Computed values

delafossite CuAlO2 in R-3m, temperature: 300 by Boltzmann equation in r2SCAN => mean ratio of phonon line width to phonon frequency at 300 K (DFT-BTE, r2SCAN) 1.91 %, fraction of the phonon thermal conductivity carried by interband tunneling at 300 K (r2SCAN BTE) 0.25 %
InCdTeI in R3m, temperature: 300 by Boltzmann equation in r2SCAN+rVV10 => mean ratio of phonon line width to phonon frequency at 300 K (DFT-BTE, r2SCAN) 8.00 %